DFT results

Task: estimate the HSE06 result for tetragonal SrTe2 [I4/mcm].
Answer: theoretical band gap 0.89 eV

Q: What does r²SCAN give for rhombohedral Gd2H4S [R-3m]?
A: The hole mass (in the ab plane) is 0.19 m_e and the hole mass (along c) is 10 m_e.